| Compound | Space group | System | expt. | Functional | Remark | Result |
|---|---|---|---|---|---|---|
| GaSbTe | R-3m, #166 | (0001) surface | - | r2SCAN+rVV10 | - | surface energy 0.13 J m⁻² |
| titanium niobium gallium hydride (Ti<sub>2</sub>NbGaH) | P4/mmm, #123 | (111) surface | - | DFT-PBEsol | - | surface energy 2.06 J m⁻² |
| strontium lanthanum titanium oxide (SrLa<sub>4</sub>Ti<sub>4</sub>O<sub>15</sub>) | P-3c1, #165 | - | - | DFT-r2SCAN | - | magnetic moment 0.00 μB per atom |
| pyrite-type SiO2 | Pa-3 | - | SiO2 (phase not stated): electronic permittivity 2.3 (square of refractive index) | r2SCAN0 | - | high-frequency relative permittivity 3.51; wavenumber of the lowest optical phonon at the Γ point 360 cm^-1; highest Γ-point phonon frequency including LO–TO splitting 1023 cm^-1 |
| Y<sub>4</sub>Rh<sub>3</sub> intermetallic | I-43d, #220 | - | - | DFT-r2SCAN | - | magnetic moment 0.00 μB per atom |
| KPb<sub>2</sub>MgZnV<sub>3</sub>O<sub>12</sub> | I4<sub>1</sub>/a, #88 | - | - | r2SCAN+U | - | shear modulus G 45 GPa; Young's modulus E 118 GPa |
| cobalt nickel silicide (Co<sub>3</sub>NiSi<sub>8</sub>) | Pm-3m, #221 | - | - | DFT-r2SCAN | - | magnetic moment 0.00 μB per atom |
| KBaBiUO<sub>7</sub> | P2<sub>1</sub>/m, #11 | - | - | DFT-HSE06 | - | magnetic moment 0.00 μB per atom |
| La2BeB2O7 | P-421m | - | - | DFT-HSE06 | - | E<sub>form</sub> -3.08 eV atom⁻¹ |
| magnesium tin oxide (Mg<sub>4</sub>Sn<sub>3</sub>O<sub>10</sub>) | P-1, #2 | - | - | DFT-r2SCAN | - | average volume per atom 11.1 Å^3/atom |
| Ca4HoAl15 | R-3m | - | - | DFT-r2SCAN | - | mass density 3.12 g/cc; signed distance to the hull of all other phases (positive above) 104 meV atom⁻¹; total DOS at the Fermi energy 0.28 per eV per atom |
| MnCo<sub>4</sub> intermetallic | R-3m, #166 | - | - | phonons alone in PBEsol, with the spins held in order, at 300 K | - | phonon contribution to the electrical resistivity at 300 K 13.31 uOhm cm; mean free path of conduction electrons at 300 K limited by lattice vibrations alone 16.7 nm |
| K<sub>2</sub>TaAsO<sub>6</sub> | Fm-3m, #225 | - | - | DFT-r2SCAN | - | mass density 6.29 g/cc; signed distance to the hull of all other phases (positive above) 127 meV atom⁻¹; atomisation energy per atom 5.13 eV atom⁻¹ |
| KNaGa2Sb8 | Pmn21 | - | - | r2SCAN+rVV10 | - | shear modulus G 18 GPa; Young's modulus E 43 GPa |
| gold antimonide (Au<sub>5</sub>Sb<sub>7</sub>) | P-3m1, #164 | - | - | DFT-r2SCAN | - | average volume per atom 24.8 Å^3/atom |
| lithium calcium nickel hydride (LiCa<sub>2</sub>NiH<sub>6</sub>) | Fm-3m, #225 | - | - | DFT-r2SCAN | - | magnetic moment 0.00 μB per atom |
| SrCu<sub>2</sub>SiTe<sub>4</sub> | I-42m, #121 | - | - | r2SCAN+rVV10 | - | shear modulus G 8 GPa; Young's modulus E 21 GPa |
| NiSc5N4 | P63/mmc | - | - | DFT-r2SCAN | the magnetic order is undecided | magnetic moment 0.08 μB per atom |
| cesium lanthanum nickel phosphide (CsLaNi<sub>4</sub>P<sub>4</sub>) | P4/nmm, #129 | - | - | DFT-r2SCAN | - | Allen-Dynes logarithmic average frequency ω<sub>ln</sub> calculated with the r2SCAN functional 15.3 meV; intrinsic London penetration depth calculated with r²SCAN 63 nm; clean-limit coherence length (r2SCAN) 94 nm; superconducting gap variation over the Fermi surface (r2SCAN) 121 %; electron–phonon coupling constant times mean square phonon energy in r2SCAN 291 meV² |
| cubic BaSnO3 | Pm-3m | (110) surface | - | DFT-r2SCAN | - | surface energy 1.44 J m⁻² |
| In5Al4P9 | I-4m2 | - | - | r2SCAN+rVV10 | - | magnetic moment 0.00 μB per atom |
| IrGaSi | Aea2 | - | - | DFT-r2SCAN | - | average volume per atom 15.0 Å^3/atom |
| scandium carbide (Sc<sub>4</sub>C<sub>3</sub>) | I-43d, #220 | - | - | HSE06 with spin-orbit coupling where it matters, at 300 K | - | electron density-of-states effective mass (HSE06) 0.94 mₑ |
| K<sub>3</sub>GeBS<sub>5</sub> | P-1, #2 | - | - | DFT-r2SCAN | - | mass density 1.98 g/cc; signed distance to the hull of all other phases (positive above) 42 meV atom⁻¹; atomisation energy per atom 3.77 eV atom⁻¹ |
| Hf<sub>6</sub>Ti<sub>3</sub>Ta<sub>3</sub>WAl<sub>8</sub> | Cmm2, #35 | - | - | DFT-PBEsol | - | magnetic moment 0.00 μB per atom |
| GaSiAsSe | P-6m2, #187 | - | - | a thermal average over PBEsol's bands (fitted to HSE06's, with spin-orbit coupling) | - | hole transport effective mass m*<sub>σ</sub> from HSE06 bands 0.319 mₑ |
| V2SiO5 | Fddd | temperature: 600 | - | DFT-HSE06 | - | 4-phonon scattering normalised by total scattering for heat-transporting modes at 600 K (phonon Boltzmann equation, HSE06 hybrid DFT) 11.8 %; κ-weighted median phonon MFP (HSE06, BTE, 600 K) 9.3 nm |
| lead tin telluride (PbSnTe<sub>2</sub>) | R-3m, #166 | - | - | AMSET without the carriers' screening of phonons (r2SCAN's bands fitted to HSE06's, with spin-orbit coupling) | - | ratio of POP to total scattering rate for electrons in the pristine crystal at T = 900 K 93 %; n-type power factor anisotropy at 900 K (AMSET, best-axis peak over worst-axis value at the same doping) 1.0; n-type PF_max at 900 K (AMSET, best axis) 36.4 μW/(cm K²); electrical conductivity σ calculated with AMSET for 10¹⁹ cm⁻³ electron doping at 900 K 502 S/cm; electron drift mobility μ computed using AMSET at a carrier density of 10¹⁹ cm⁻³ and 900 K 167 cm² V⁻¹ s⁻¹ |
| Ag<sub>2</sub>HgBr<sub>4</sub> (silver tetrabromomercurate) | Cmmm, #65 | (111) surface | - | r2SCAN+rVV10 | - | surface energy 0.27 J m⁻² |
| Mo<sub>3</sub>SBr<sub>3</sub> | R-3, #148 | - | - | DFT-r2SCAN | - | magnetic moment 0.00 μB per atom |
| perovskite strontium molybdate(IV) | Pm-3m, #221 | (110) surface | - | DFT-r2SCAN | - | work function 3.66 eV |
| α-iron(III) oxide | R-3c, #167 | - | saturation moment per atom 0.002 μB (α (hematite), in a saturating field, along perpendicular to [111], weak ferromagnetic moment of canted antiferromagnet) | DFT-r2SCAN | - | magnetic moment 0.00 μB per atom |